DFT results

wurtzite AlN with Y on 16.7% of the cation sites, (0001) film at -2% biaxial strain, one quasi-random Al40Y8N48 cell by DFT (LDA) (remark: the same calculation in HSE06 missed its lab check) → calculated band-gap energy (counting any defect levels) 3.49 eV
P21/c ZrO2 co-doped with 6.25% La and 3.12% Si on the cation sublattice, charge-compensated by vacancies on 1.56% of O sites, fully relaxed, single Zr29La2SiO63 SQS by DFT-PBEsol (remark: not checked against measurements; the monoclinic phase is strongly distorted) → calculated band-gap energy (counting any defect levels) 3.73 eV